crystal & space group & method & remark & result \\
\hline
KZnNpS₃ & Cmcm & r2SCAN+rVV10 & - & average volume per atom 25.1 A^3/atom \\
VWO₄ & Pbcn & r2SCAN+U & - & mean Bader basin volume V_Bader of V 7.7 Å3; mean Bader basin volume V_Bader of W 9.7 Å3; mean Bader basin volume V_Bader of O 11.6 Å3 \\
Hf2ZnIn & I4/mmm & r²SCAN & - & perceptual lightness L* 74; CIELAB red-green coordinate a* 2; colour coordinate b* 3; C* value in CIELAB color space 4 \\
(SCl₃)(AsF₆) & P2₁2₁2₁ & HSE06 & - & computed Eg 5.21 eV \\
Y₂FeCu & Amm2 & r²SCAN & metallic, and in good metals electrons carry most of the heat & B/G ratio 2.29; longitudinal sound velocity 4.30 km s⁻¹; shear wave velocity 2.26 km s⁻¹; mean sound speed 2.53 km s⁻¹; Debye temperature TD 269 K; theoretical minimum κL 0.63 W/m-K \\
BaAg₈Al₄ & I4/mmm & r²SCAN & - & Re εr at 633 nm wavelength -11; imaginary relative permittivity (2nk) at 633 nm 16 \\
Sc3Ni4Ga2 & C2/m & r²SCAN & - & E_f -0.56 eV atom⁻¹ \\
Cs₂HgIn₂Cl₆ & P1̄ & r2SCAN+rVV10 & - & computed Eg 3.30 eV \\
RaCrF6 & C2/m & r2SCAN+U & - & effective hole mass parallel to b 5.7 m_0; effective hole mass along a direction 12° from the a axis 7.8 m_0; effective hole mass along a direction tilted 12° from the normal to the a–b plane 13 m_0 \\
YPd₂Au₃ & Imm2 & r²SCAN & - & stiffness matrix element C11 227 GPa; stiffness matrix element C12 91.1 GPa; stiffness matrix element C13 122 GPa; stiffness matrix element C22 196 GPa; stiffness matrix element C23 116 GPa; stiffness matrix element C33 185 GPa \\
Mo₂Ni₆Rh & C2/m & r²SCAN & - & E_f -0.05 eV atom⁻¹ \\
C₁₁H₁₄ClN₃O & P2₁ & r2SCAN + SOC & - & spin splitting of the valence band 0.00 meV; conduction-band spin splitting Δc 0.00 meV \\
SrZrIr₂Al & I4̄m2 & r²SCAN & - & ε″ (interband, 0.5 eV) 58; ε″ (interband, 0.75 eV) 27; ε″ (interband, 1 eV) 24; ε″ (interband, 1.25 eV) 21; ε″ (interband, 1.5 eV) 16; ε″ (interband, 2 eV) 21 \\
W₂Ir₃Zn & P4/mmm & r²SCAN & - & minimum Ir–Zn interatomic distance 2.66 Å; minimum W–Ir interatomic distance 2.69 Å \\
Tl5TaSe6 & C2/m & r2SCAN+rVV10 & - & volume-normalized absorption cross section of a small nanosphere in water (400–700 nm) 14 μm²/μm³; volume-normalized absorption cross section of a small nanosphere in water (700–1350 nm) 8.1 μm²/μm³ \\
Sr5Ti5O13 & P-1 & r2SCAN+U & - & average QTAIM charge of Sr 1.59 e; average QTAIM charge of Ti 2.00 e; average QTAIM charge of O -1.38 e \\
Sr2SnGe & P21/m & r²SCAN & - & bare conduction-electron plasma energy Ep 2.57 eV; lowest principal unscreened plasma frequency 1.65 eV; lowest plasmon frequency 11.66 eV; solar absorptance at zero transmittance 61 %; visible light transmittance of a 10 nm film 25 %; bandwidth of hyperbolic dispersion 0.00 eV \\
Fe₂RhPd₂ & C2/m & r²SCAN & - & number of electrons in occupied 3d states per Fe atom 6.5; iron 3d band centre (filled states only, Fermi level at zero) -3.47 eV; number of electrons in occupied 4d states per Rh atom 8.4; rhodium 4d band centre (filled states only, Fermi level at zero) -2.53 eV; number of electrons in occupied 4d states per Pd atom 9.3; palladium 4d band centre (filled states only, Fermi level at zero) -3.37 eV \\
CsGaAl₂I₈ & R3̄ & r2SCAN+rVV10 & - & number of electrons in occupied 5p states per Cs atom 6.0; centre of gravity of the occupied Cs 5p states with respect to the top of the valence band -7.75 eV; number of electrons in occupied 4s states per Ga atom 2.0; centre of gravity of the occupied Ga 4s states with respect to the top of the valence band -3.19 eV; number of electrons in occupied 4p states per Ga atom 1.1; number of electrons in occupied 3p states per Al atom 1.8 \\
Zr₃Ni₂In₃ & P6̄2m & r²SCAN & - & number of electrons in occupied 4d states per Zr atom 3.1; zirconium 4d band centre (filled states only, Fermi level at zero) -2.24 eV; number of electrons in occupied 3d states per Ni atom 8.8; nickel 3d band centre (filled states only, Fermi level at zero) -2.36 eV; number of electrons in occupied 5s states per In atom 1.1; indium 5s band centre (filled states only, Fermi level at zero) -6.29 eV \\
Ba2Ta2O7 & Cmcm & r2SCAN shifted to the HSE06 gap & - & direct absorption onset at α = 1 μm⁻¹ 4.99 eV; computed excess of the optical onset over the energy gap 0.56 eV; direct absorption onset at α = 10 μm⁻¹ 5.29 eV; direct absorption coefficient at 589 nm 0.00 per μm; maximum theoretical PV efficiency for a 0.5-micrometer-thick absorber (direct absorption only) 0.0 % \\
BaIrZn₂Ga & P4/mmm & r²SCAN & - & Ba-5d N(EF) per eV per Ba atom 0.79; Ir-5d N(EF) per eV per Ir atom 0.18; Zn-3d N(EF) per eV per Zn atom 0.007; Ga-4s N(EF) per eV per Ga atom 0.004; Ga-4p N(EF) per eV per Ga atom 0.20 \\
CsPbBr₂Cl & Cmcm & r2SCAN+rVV10 shifted to the HSE06 gap & - & direct absorption onset at α = 1 μm⁻¹ 3.99 eV; computed excess of the optical onset over the energy gap 0.15 eV; direct absorption onset at α = 10 μm⁻¹ 4.34 eV; direct absorption coefficient at 589 nm 0.00 per μm; maximum theoretical PV efficiency for a 0.5-micrometer-thick absorber (direct absorption only) 0.0 % \\
Hf₂Ni₉Ge & P4/mmm & r²SCAN & metallic, and in good metals electrons carry most of the heat & B/G ratio 2.08; longitudinal sound velocity 5.50 km s⁻¹; shear wave velocity 2.98 km s⁻¹; mean sound speed 3.32 km s⁻¹; Debye temperature TD 431 K; theoretical minimum κL 1.2 W/m-K \\